First-principles data

When Ag substituting for Pt in ThPt4Ge12 in Im-3 (1 in 8) is calculated with optB88-vdW (remark: doubtful: it includes the strain energy of another functional's geometry), the substitution energy is 1.8 eV.

When a Pb3S2Te(010) slab in C2/c (13.0 Å film) is calculated with HSE06, the computed band gap is 1.5 eV.

We ran PET-OMat-S (machine-learned potential) on Ba2Ir2AlIn7 in P2/m and found that its shear modulus (Hill average) is 28.50 GPa, its Young's modulus (Hill average) is 71.63 GPa, its highest zone-centre vibration of the computed cell is 412.5 cm⁻¹, its energy of mixing from BaIrIn4 and BaIrAl4 in the Pmma structure is -28.72 meV/atom, its Poisson's ratio (Hill average) is 0.257 and its longitudinal speed of sound in a polycrystal is 3.280 km/s.

We ran PBEsol on a Fe2Pt3Al(010) slab in Cmmm (17.5 Å film) and found that its surface energy is 2.1 J/m2.

We ran vdW-DF-C09 on a substitutional Ta impurity at the vanadium site (Ta_V) in 2H-vanadium disulfide (1 in 8) and found that its density of states within about 0.4 eV of the Fermi level is 0.622 states/eV per atom, its spin polarisation near the Fermi level is -8.57 %, its net spin moment of the cell is 4.25 μB and its largest spin moment on one atom is 0.599 μB.

We ran HSE06 on a substitutional W impurity at the Cr site (W_Cr) in potassium dichromate in C2/c (1 in 8) and found that its lattice constant a is 13.35 Å, its lattice constant b is 7.548 Å, its lattice constant c is 7.529 Å, its mean distance from the doped site to its 4 nearest neighbours is 1.777 Å and its change in volume per atom is 1.549 %.

When a BaAgF6(010) slab in C2/m (7.7 Å film) is calculated with PBEsol, the work function is 7.8 eV.

We ran LDA on the (010) surface of NiTi in Pnma (4.1 Å film) and found that its work function is 4.1 eV.

We ran HSE06 on a substitutional In impurity at the Pd site (In_Pd) in PdCuZn2 in P4/mmm (1 in 8) (remark: doubtful) and found that its substitution energy is 2.0 eV.

When P substituting for O in zircon-type LuVO4 in I41/amd (1 in 24) is calculated with HSE06, the substitution energy is 7.0 eV.

We ran HSE06 on neutral La on the Al site (La_Al) (6-fold site) in LaY2Cu2Al7 in C2/m (36-atom cell, from the pure elements) (remark: doubtful: it includes the strain energy of another functional's geometry) and found that its formation energy is 3.4 eV.

We ran SOGGA on a NiAuSn6(11-20) slab in R-3 (12.7 Å film) (remark: doubtful: it includes the strain energy of another functional's geometry) and found that its surface energy is 0.7 J/m2.

We ran HSE06 on a neutral Cu-on-Sc antisite in YSc2Cu in Cmcm (32-atom cell) and found that its density of states within about 0.4 eV of the Fermi level is 0.702 states/eV per atom.

When a Ce2O2S(11-20) slab in P-3m1 (3.9 Å film) is calculated with PBEsol, the mean distance to the nearest neighbour is 2.278 Å, the distance between the film's outermost nuclei is 2.039 Å and the shortest distance between two atoms is 2.145 Å.

When a (100) slab of CaAu2Si2 (about 11 Å thick) is calculated with PBEsol, the work function is 4.3 eV.

We ran PBEsol on a neutral Fe vacancy (V_Fe) in Fe2CoAl4 in I4/mmm (28-atom cell) (remark: doubtful: the average over energy may be far from the value at the Fermi level itself, and can even change the other way) and found that its density of states within about 0.4 eV of the Fermi level is 0.782 states/eV per atom.

We ran r²SCAN+D3(BJ)-ATM on Hf8Au2SiGeC4 in Imm2 and found that its formation energy is -0.9 eV/atom.

When ordered ZnTe0.375Se0.625 in Cm is calculated with sX-LDA, the computed band gap is 1.8 eV.

We ran r2SCAN on a SrPt2CuSi2(10-10) slab in P-3m1 (3.6 Å film) and found that its work function is 4.3 eV.

When a neutral Sn interstitial (Sn_i) in K2SnSe3 in P-1 (36-atom cell, from the pure elements) is calculated with HSE06, the formation energy is 1.0 eV.

We ran r2SCAN on Ni2AuCuSn4 in P-3m1 and found that its lattice constant a is 4.070 Å and its lattice constant c is 10.38 Å.

We ran PBEsol on neutral Co on the B site (Co_B) in MgCoB in P4/nmm (24-atom cell) and found that its density of states within about 0.4 eV of the Fermi level is 0.534 states/eV per atom, its spin polarisation near the Fermi level is -29.59 %, its net spin moment of the cell is 2.794 μB and its largest spin moment on one atom is 1.400 μB.

When a substitutional Au impurity at the Ga site (Au_Ga) in chalcopyrite silver gallium selenide (1 in 8) is calculated with r²SCAN+D4 (remark: doubtful: it includes the strain energy of another functional's geometry), the substitution energy is 2.9 eV.

We ran r²SCAN+SOC on SrZn4Si3 in P4/mmm and found that its density of states within about 0.4 eV of the Fermi level is 0.201 states/eV per atom.